Simulation summary

| Compound | Symmetry | Case | Method | Remark | net magnetization [μB per atom] |
|---|---|---|---|---|---|
| rhombohedral Rh2Ni3 | R-3m | - | r2SCAN | - | 0.80 |
| hexagonal Y2Fe3Si | P6_3/mmc | (10-10) facet, 8.8 Å thick film | r2SCAN | - | 1.17 |
| MnGe | P6/mmm | (10-10) surface, 11.6 Å film | HISS | - | 1.85 |
| BaV2F6 | P-31m | (11-20) surface, 8.3 Å film | r2SCAN | not the ground state | 0.67 |
| Mn2Hg5 | - | (100)-cut slab, t ≈ 10 Å, outermost Hg atoms replaced with Cd | HSE06 | - | 1.22 |
| tetragonal Y2Co2In | P4/mbm | - | PBEsol+SOC | doubtful | 0.13 |
| TmH3 | P63/mmc | - | PBEsol | - | 0.43 |
| Sc2Ni2Zn | - | (010)-cut slab, thickness ≈ 8 Å, indices referred to the ordered cell, Pt substituted for the outermost Ni | optPBE-vdW | - | 0.00 |
| orthorhombic V5Mn6Ge | Cmmm | (010) facet, 6.0 Å thick film | BEEF-vdW | doubtful: the result may owe much to the strain of another method's geometry | 0.46 |
| monoclinic Ba2CoB2O6 | C2/m | (010) facet, 7.9 Å thick film | r2SCAN | not the ground state | 0.27 |
| Co3PdNi6 | P21/m | - | AM05 | - | 0.92 |
| tetragonal TiNi8 | I4/mmm | (100) facet, 3.7 Å thick film | PBEsol+SOC | - | 0.46 |
| tetragonal Cs2CuMnCl6 | I4/mmm | - | EV93 | - | 0.40 |
| Tm | - | (001) film, about 8 Å thick, with Y for the outermost Tm | r2SCAN | doubtful | 0.33 |
| FePt2Au | P4/mmm | - | LDA | - | 0.85 |
| trigonal Fe2Ga3 | P-3m1 | (0001) facet, 9.8 Å thick film | PBEsol | - | 0.72 |